Simulation summary

When HfZrBeGe3Se (Cmcm) is calculated with DFT (r2SCAN), the elongation of the Wulff shape is 1.03 and the Wulff area ratio A$_{hkl}$/A$_{total}$ for the dominant form is 59 %. When tetragonal MgCdSn$_{2}$As$_{4}$ (I$\bar{4}$) is calculated with r²SCAN+rVV10, the elongation of the Wulff shape is 1.03, the equilibrium morphology flatness is 1, the Wulff area ratio A$_{hkl}$/A$_{total}$ for the dominant form is 33 %, the area-averaged γ of the equilibrium crystal shape (ECS) is 0.76 J m-2, the formation energy of a 5 nm nanoparticle is -0.127 eV/atom and the Wulff crystal sphericity is 0.96.